At the DFT-PBEsol level, Cu at the coincidence interface between Ru(0001) and β-Si3N4(0001) (solute coverage 1 atom per 1.58 nm², 25:3 coincidence cell, 30° rotation, Si3N4 strained 2.6% and 2.6%) (remark: the same calculation in r2SCAN missed its lab check; an idealized interface, with no sites tried inside the Si3N4; includes a transfer of charge that parted faces wouldn't have) shows a Rice-Wang strengthening energy per solute atom (positive = strengthening, negative = embrittling), solute remaining on the Si3N4 surface of 0.69 eV.